Calculated properties

When Zr single atom on a free-standing 1H-WS₂ monolayer with a single O-for-S substitution in the top S layer (adsorption geometry, approach from the underside) is calculated with r2SCAN+rVV10, the net atomic charge of Zr from Bader analysis is 1.10 e, the μ_Zr (Hirshfeld) is 2.10 Bohr magnetons, the total magnetic moment is 4 Bohr magnetons, the nearest-neighbour Zr–S distance is 2.48 Å and the nearest-neighbour Zr–W distance is 3.20 Å.

When vacancy-mediated migration of Zr in IrO₂ (space group P4₂/mnm) (on the Ir sublattice, in a pair with one Ir vacancy) is calculated with r2SCAN (remark: a structure wasn't relaxed in its final electronic state), the net Bader charge of the Zr atom in the transition state is 2.70 e, the transition-state zirconium magnetic moment is 0 Bohr magnetons, the relaxation volume at the saddle point is 9.4 Å^3 and the nearest zirconium-oxygen distance at the transition state is 2.03 Å.